Simulation summary

H_i near the a-La2O3/a-SiO2 interface, inside the amorphous La2O3 film, 4.0 Å off interface 1, +1 state bonded to 1 lanthanum and 1 oxygen, -1 state bonded to 3 lanthanum; HSE06 hybrid DFT (remark: one site in one model; shallow levels aren't counted; includes a wider rearrangement of the stack); most stable defect charge state with the Fermi energy at the amorphous La2O3 valence-band edge 1 e; thermodynamically stable charge state for EF at the a-La2O3 CBM -1 e
O vacancy with added N near the amorphous La2O3/amorphous HfO2 interface, in the amorphous HfO2, 0.5 Å away from interface 1; TASK (remark: one site in one model; shallow levels aren't counted; includes a wider rearrangement of the stack; a more oxidized form may be more stable); most stable defect charge state with the Fermi energy at the amorphous La2O3 valence-band edge 5 e; thermodynamically stable charge state for EF at the a-La2O3 CBM -1 e